Calculations on GeSiCSn (space group No. 5) with SevenNet-0 (machine-learned potential) yield a volume of 18 Å³ per atom.
Calculations on Y5AgSe4 (space group No. 12) with DFT (PBEsol) yield a volume of 23 Å³ per atom.
Calculations on PdPt3Cu4 (space group No. 229) with r2SCAN meta-GGA yield a volume of 13 Å³ per atom.
With MACE-MPA-0 (machine-learned potential), we obtain for NiSeS (space group No. 198) a volume of 16 Å³ per atom.
Calculations on LiBaBiCl6 (space group No. 149) with DFT (PBEsol) yield a volume of 29 Å³ per atom.
With r2SCAN+D3(BJ), we obtain for In4AlGaTe2Se4 (space group No. 8) a volume of 30 Å³ per atom.
Calculations on In6Al4P7NAs2 (space group No. 6) with r2SCAN meta-GGA yield a volume of 23 Å³ per atom.
Calculations on TiNb4C4 (space group No. 87) with DFT (PBEsol) yield a volume of 12 Å³ per atom.
Calculations on VMo4Ir5 (space group No. 123) with r2SCAN meta-GGA yield a volume of 15 Å³ per atom.
With PET-OMAD-S (machine-learned potential), we obtain for Pb4SnSSe4 (space group C2/m) a volume of 27 Å³ per atom.
Calculations on Mn8In (space group No. 139) with MACE-MPA-0 (machine-learned potential) yield a volume of 12 Å³ per atom.
Calculations on Zn3Hg2Se2Te3 (space group No. 44) with r2SCAN meta-GGA yield a volume of 29 Å³ per atom.
With vdW-DF2, we obtain for HfNbC (space group No. 8) a volume of 16 Å³ per atom.
With r2SCAN+D3(BJ), we obtain for Sb3Se4 (space group No. 12) (remark: doubtful: the cell's symmetry or starting geometry may have kept it from a lower structure) a volume of 27 Å³ per atom.
Calculations on Mg2YAs2 (space group No. 164) with PET-MAD-S 1.6 (machine-learned potential) yield a volume of 22 Å³ per atom.
Calculations on Sn6B3O9BrCl2 (space group R3) with HSE06 hybrid DFT yield a volume of 19 Å³ per atom.